DFT results

BaSrZnGa (space group R3m) by PBEsol -> frequency of the lowest Γ-point optical mode (negative values denote imaginary frequencies) 53.06 cm⁻¹, ab-plane electron-phonon resistivity at room temperature 122.5 μΩ cm, e-ph resistivity at room temperature (I ∥ c) 278.5 μΩ cm, EPC constant λ 0.782, electron MFP at room temperature 1.863 nm
Ti$_{2}$Ta$_{2}$GeSi (space group P4mm), +2.25% shear, axes [110] and [001] by PET-OMAD-S (machine-learned potential) -> frequency of the lowest Γ-point optical mode (negative values denote imaginary frequencies) 73.33 cm⁻¹